Computed values

Crystal & Space group & System & Theory & Remark & Result \\
\hline
HfSn2GeO8 & Cmm2 & - & r²SCAN+D3(BJ) & - & static dielectric constant 14.5 \\
SrN3Cl & P2_1/m & - & SevenNet-0 (machine-learned potential) & - & bulk modulus 33 GPa \\
Nb & Fddd & (010) biaxial strain, ε = +1.5% & optB88-vdW & - & lowest optical phonon at the zone centre (negative if imaginary) 56.03 cm⁻¹ \\
Sr3Zn3BiAs2H3 & R3 & pressurized to 10 GPa & HSE06 hybrid DFT & - & lowest optical phonon at the zone centre (negative if imaginary) 80.59 cm⁻¹ \\
Cd2HfZn3 & P4/mmm & - & DFT (PBEsol) & - & volume 17.2 Å³ per atom \\
MgZn3STe3 & Amm2 & - & PET-OMat-S (machine-learned potential) & - & bulk modulus 42 GPa \\
Ir2CoNi & C2/m & - & HSE06 hybrid DFT & - & formation energy -0.14 eV per atom \\
Mn4Pd3Fe & P4/mmm & - & PET-OMat-S (machine-learned potential) & - & bulk modulus 113 GPa \\
KLi2Sb & Pmmn & - & DFT (PBEsol) & - & electron effective mass 0.25 electron masses \\
MnIrCoGe & F-43m & pressurized to 3 GPa & r2SCAN meta-GGA & - & magnetic moment 1.25 μB per atom \\
BaMgCu & P4/nmm & - & WC & doubtful: it relaxed to a cell whose proportions differ from the given one's by over 8% & density of states within about 0.2 eV of the Fermi level 0.774 states/eV per atom \\
Sn2Ge5C & Cmm2 & - & HSE06 hybrid DFT & doubtful: it includes the strain energy of another functional's geometry & formation energy 0.39 eV per atom \\